{"compound": "Se-site-doped 2H-WSe2 (P63/mmc) with an atomic ratio P/(Se + P) of 2.08% (6.7×10²⁰ cm⁻³)", "system": "bulk layered material, ordered neutral dopants, lattice constants fixed at pristine r2SCAN+rVV10 values, SOC neglected", "method": "LAK on r²SCAN+rVV10 geometries", "remark": "not checked against measurements", "energy of the conduction valley at 0.25 of the way from K to H relative to the band edge in the undoped host [eV]": 0.262, "doping-induced change in the energy of the electron valley at 0.25 along the K→H line above the conduction band edge [eV]": -0.022, "Ev − Ev,K (undoped host) [eV]": 0.222, "doped-minus-undoped depth of the valence valley at K below the valence band edge [eV]": 0.053}